Calculated properties

MnTiF6 in P-1, no. 2 (-1% (010) biaxial strain) was studied in r2SCAN meta-GGA (remark: doubtful), where its direction-averaged hole mass m_h (harmonic mean) equals 2.072 m₀.
CuNCO in P21/m, no. 11 (-0.75% (001) biaxial strain) was studied in HSE06+D3 (remark: doubtful), where its direction-averaged hole mass m_h (harmonic mean) equals 1.654 m₀.